DFT (r2SCAN) predicts that ScTiCo8Au2 (space group P-4m2) (remark: doubtful) has a mass density of 10.19 g/cm³, an average nearest-neighbor distance of 2.492 Å, a mean Ti–neighbor distance (16 nearest neighbors) of 2.823 Å and a mean Sc–neighbor distance (16 nearest neighbors) of 2.865 Å. HISS+SOC predicts that a (001)-oriented film of ScZnIn2 (~7 Å thick ({0001} of the parent hexagonal lattice), outermost In replaced by Mg) has a calculated energy gap of 0.00 eV. DFT (LDA) predicts that a neutral Si vacancy in Sc3NiGa3Si2 (space group P31m) (27-atom cell, from the pure elements) (remark: doubtful: it includes the strain energy of another functional's geometry) has a defect formation energy of 1.57 eV. HISS predicts that the (0001) surface of SnTe2 (space group P-3m1) (5.7 Å film) (remark: doubtful) has a calculated min. direct gap of 0.832 eV. DFT (r2SCAN) gives the point defect Nb_Sc in ScZr4In (space group C2/m) (substituted fraction x = 1/6) a cell length a of 4.419 Å, a length of lattice vector b of 14.10 Å, a c lattice constant of 4.382 Å, a mean distance between the dopant and its 12 nearest neighbours of 3.156 Å and a change in cell volume per atom of -1.217 %. r2SCAN+rVV10 gives CoPd4Ni4 (space group I4/mmm) a near-Fermi-level density of states (DOS, window half-width ≈ 0.4 eV) of 0.877 states/eV per atom, a spin polarization near the Fermi level of -68.10 % and a largest local magnetic moment (spin contribution) of 2.241 Bohr magnetons. DFT (PBEsol) gives CdBe2HgTe4 (space group I-42m) a formation energy of -0.25 eV per atom. HSE12s predicts that the point defect As_i^0 in LaY3As4 (space group Cmmm) (48-atom simulation cell) has a near-Fermi-level density of states (DOS, window half-width ≈ 0.4 eV) of 0.100 states/eV per atom. r2SCAN+rVV10 gives the point defect V_Ir^0 (12-fold site) in CrIr2 (space group P-62m) (27-atom simulation cell) a near-Fermi-level density of states (DOS, window half-width ≈ 0.4 eV) of 0.931 states/eV per atom. MACE-MPA-0 (machine-learned potential) predicts that TiTa2NbO8 (space group Pmm2) (remark: doubtful: it relaxed to a cell whose proportions differ from the given one's by over 8%) has a highest Γ-point phonon frequency of the simulation cell of 692.4 cm⁻¹. HISS gives a (10-10)-oriented film of Sc2InN (roughly 14 angstroms thick, using the ordered phase's crystallographic axes, outermost indium atoms replaced by gallium) a near-Fermi-level density of states (DOS, window half-width ≈ 0.2 eV) of 0.475 states/eV per atom. DFT (r2SCAN) predicts that Al2Ge2O7 (space group P2_1/c) has a formation energy of -2.48 eV per atom. r2SCAN+SOC gives the point defect V_Mg^0 (13-fold site) in Mg4Ag2Cu (space group R-3m) (28-atom simulation cell) a near-Fermi-level density of states (DOS, window half-width ≈ 0.4 eV) of 0.320 states/eV per atom. TASK gives NbW2S5Te (space group Cm) a near-Fermi-level density of states (DOS, window half-width ≈ 0.4 eV) of 0.323 states/eV per atom. DFT (r2SCAN) gives the (110) surface of Y8Zn2In (space group C2/m) (9.6 Å film) a work function of 2.88 eV. DFT (PBEsol) gives Sc2S2Se (space group Immm) a calculated min. direct gap of 1.503 eV. optPBE-vdW predicts that the point defect V_Ga^0 (next to 1 Ga and 3 N) in Ga3AlNP3 (space group R3m) (32 atoms per supercell, pure elements as reference) (remark: doubtful: it includes the strain energy of another functional's geometry) has a defect formation energy of 1.92 eV. DFT (PBEsol) predicts that Sc8Ni6InSn (space group P2/m) has a bulk modulus B of 106 GPa. HSE06+D3(BJ) gives In3Te4 (space group R-3m) a near-Fermi-level density of states (DOS, window half-width ≈ 0.4 eV) of 0.194 states/eV per atom. DFT (PBEsol) gives BaCuNiF6 (space group C2) a largest local magnetic moment (spin contribution) of 1.712 Bohr magnetons. optPBE-vdW predicts that the point defect Cu_Ni in Sc3NiAu2 (space group P4/mmm) (substituted fraction x = 1/4) (remark: doubtful: it includes the strain energy of another functional's geometry) has a ΔE_sub of 0.47 eV. hybrid DFT (HSE06) gives AlB3N4 (space group P-43m) a cell length a of 3.809 Å. HSE06+D3(BJ) gives the point defect Sc_Mo (site 3 of 4) in WMo4S8Se2 (space group Cm) (substituted fraction x = 1/12) (remark: doubtful: the moment doesn't fit the electron count, so bands are partly filled on this k-mesh) a calculated HOMO-LUMO energy gap ΔE_HL of 0.000 eV, a total spin magnetic moment of the cell of 0.778 Bohr magnetons and a largest local magnetic moment (spin contribution) of 0.233 Bohr magnetons. HSEsol predicts that SrCaGe2N2 (space group P2_1/m) has a calculated energy gap of 0.00 eV. DFT (r2SCAN) gives La2Sc2Ge2N (space group I4/mmm) a formation energy of -1.34 eV per atom. DFT (r2SCAN) predicts that the point defect Pb_In in MgInAlTe4 (space group I-4) (substituted fraction x = 1/5) has a ΔE_sub of 1.14 eV. MACE-MPA-0 (machine-learned potential) gives CrMo3Fe2 (space group Amm2) a bulk modulus B of 214 GPa. DFT (r2SCAN) predicts that CoNi3Cu4 (space group P4mm) has a near-Fermi-level density of states (DOS, window half-width ≈ 0.4 eV) of 0.648 states/eV per atom, a spin polarization near the Fermi level of -53.19 % and a largest local magnetic moment (spin contribution) of 2.006 Bohr magnetons. DFT (r2SCAN) gives the point defect V_Br^0 (4-fold site) in RaSrBr4 (space group R-3m) (24-atom simulation cell) a calculated largest energy gap near the Fermi level of 3.443 eV and a calculated HOMO-LUMO energy gap ΔE_HL of 0.599 eV. r2SCAN+rVV10 predicts that NbMoSe4 (space group Pmma) has a calculated energy gap of 0.00 eV. DFT (PBEsol) gives a (001) slab of marrite (AgPbAsS3) (10.8 Å thick film) a calculated min. direct gap of 1.558 eV. DFT (PBEsol) gives Si substituting for B in MnB2SnO6 (space group R-3) (1 in 8) a total spin magnetic moment of the cell of 19 Bohr magnetons and a largest local magnetic moment (spin contribution) of 4.222 Bohr magnetons.